First-principles data

Crystal; Symmetry; Theory; Result; measured
LaGdPd2P2O2; P4mm; DFT-r2SCAN; "shortest Gd–O distance 2.31 angstrom; shortest La–O distance 2.38 angstrom; shortest Pd–P distance 2.39 angstrom"; -
B2O3; R-3c; DFT-r2SCAN; r²SCAN bandgap excluding SOC 5.46 eV; B2O3 (phase not stated): band gap = 9.0 eV
Ta3V3Sn2; Pmm2; DFT-r2SCAN; "shortest V–V distance 2.43 angstrom; shortest Ta–V distance 2.52 angstrom; shortest Ta–Ta distance 2.62 angstrom; shortest V–Sn distance 2.83 angstrom; shortest Ta–Sn distance 2.87 angstrom"; -
BaIrIn5; P4/mmm; DFT-r2SCAN; "plasma frequency ω_p 4.38 eV; root mean square (RMS) electron velocity on the Fermi surface 7.44 ×10⁵ m/s; ρ_0 × λ 19.8 ×10⁻¹⁶ Ω m²; ω_p,min 3.75 eV; maximum plasma frequency 4.67 eV; best-axis ρλ 17.4 ×10⁻¹⁶ Ω m²"; -
Ag2InF6; P42/mnm; DFT-r2SCAN; "per-atom electron population of the occupied F(2p) states 5.6; centroid of the occupied F 2p PDOS (E_F = 0) -3.96 eV"; -
NaCu2NbS4; Ama2; r2SCAN shifted to the HSE06 gap; "refractive index extrapolated to infinite wavelength 2.33; electronic contribution to the dielectric constant 5.41; optical constant n at 589 nm 2.51; birefringence in the long-wavelength limit 0.136; Δn at 589 nm 0.166; absorption threshold for vertical transitions at α = 1 μm⁻¹ 2.96 eV"; -
Ba2Pd6ZnSn; C2/m; DFT-r2SCAN; "magnitude of the Zn quadrupole coupling constant 28.9 MHz; max. NQR freq. (Zn) 8.62 MHz; V_zz(Sn) -20.5 ×10²¹ V/m²; asymmetry parameter of the electric field gradient at Sn 0.04"; -
Ti5Sn3N; P63/mcm; DFT-r2SCAN; "real part of the relative permittivity at 633 nm 2.9; absorptive part ε_2 of the complex permittivity for 633 nm light 19"; -
WPt6Ag; P4/mmm; DFT-r2SCAN; mean interband ε″ (800–2500 nm) 59; -
Y5S6; C2/m; DFT-r2SCAN; shortest Y–S distance 2.74 angstrom; -
SrZr4(AsO4)6; R-3; DFT-r2SCAN; "per-atom electron population of the occupied O(2p) states 5.0; occupied O 2p band centre relative to the VBM -1.95 eV"; -
Sr3Ni4Cu4; I-43m; DFT-r2SCAN; "shear modulus G 34.8 GPa; Young's modulus (Y) 90.4 GPa; negative ratio of transverse to axial strain 0.30; density ρ 6.19 g/cm^3; bulk modulus −V(∂P/∂V) 75.2 GPa; universal elastic anisotropy index 0.04"; -
CaSc4Rh5; P4/mmm; DFT-r2SCAN; "elastic constant C11 219 GPa; elastic constant C12 83.3 GPa; elastic constant C13 81.2 GPa; elastic constant C33 207 GPa; elastic constant C44 49.1 GPa; elastic constant C66 51.4 GPa"; -
Zr4MnBi; Pnma; DFT-r2SCAN; "V_zz(Mn) -3.72 ×10²¹ V/m²; asymmetry parameter of the electric field gradient at Mn 0.63; magnitude of the Mn quadrupole coupling constant 29.7 MHz; max. NQR freq. (Mn) 8.35 MHz; V_zz(Bi) -9.69 ×10²¹ V/m²; asymmetry parameter of the electric field gradient at Bi 0.41"; -
C49 HfGe2; -; DFT-r2SCAN; mean interband ε″ (800–2500 nm) 36; -
Hf4Ir5Zn; P4/mmm; DFT-r2SCAN; "small-sphere absorption in water over the 400–700 nm range 14 μm²/μm³; small-sphere absorption in water over the 700–1350 nm range 6.1 μm²/μm³"; -
ScRhO3; P21/c; DFT-HSE06; computed energy gap 2.97 eV; -
β-BaCu4S3; -; r2SCAN+SOC; "spin splitting of the valence band 0.00 meV; valence-band spin-splitting coefficient α 0.00 eV Å; conduction-band spin splitting 0.00 meV; coefficient α of the linear-in-k spin splitting in the conduction band 0.00 eV Å"; -
Ba5Pd2In; I4/mcm; DFT-r2SCAN; "shear modulus G 9.4 GPa; Young's modulus (Y) 24.9 GPa; negative ratio of transverse to axial strain 0.32; density ρ 5.47 g/cm^3; bulk modulus −V(∂P/∂V) 23.2 GPa; universal elastic anisotropy index 0.89"; -
CsCaBiCl6; P312; r2SCAN shifted to the HSE06 gap+SOC; "absorption threshold for vertical transitions at α = 1 μm⁻¹ 3.91 eV; computed offset of the absorption onset above the band gap 0.02 eV; absorption threshold for vertical transitions at α = 10 μm⁻¹ 3.95 eV; 589 nm absorption coefficient due to k-conserving transitions 0.00 per μm; ideal solar cell efficiency η (thickness L = 0.5 μm, direct absorption) 0.1 %"; -
Fe3Rh3Si2; R3m; DFT-r2SCAN; "plasma frequency ω_p 4.42 eV; root mean square (RMS) electron velocity on the Fermi surface 3.94 ×10⁵ m/s; ρ_0 × λ 16.5 ×10⁻¹⁶ Ω m²; ω_p,min 4.10 eV; maximum plasma frequency 4.56 eV; best-axis ρλ 15.1 ×10⁻¹⁶ Ω m²"; -
Sr2Ag3Zn4Sn; P-4m2; DFT-r2SCAN; "per-atom electron population of the occupied Ag(4d) states 9.9; centroid of the occupied Ag 4d PDOS (E_F = 0) -5.18 eV; per-atom electron population of the occupied Zn(3d) states 10; centroid of the occupied Zn 3d PDOS (E_F = 0) -7.52 eV; per-atom electron population of the occupied Sn(5s) states 1.7; centroid of the occupied Sn 5s PDOS (E_F = 0) -7.44 eV"; -
GdY3Ag4; P4/mmm; DFT-r2SCAN; electronic DOS at the Fermi energy 0.56 per eV per atom; -
MgPt2Al2; Pmmn; DFT-r2SCAN; "shortest Pt–Al distance 2.52 angstrom; shortest Mg–Pt distance 2.62 angstrom"; -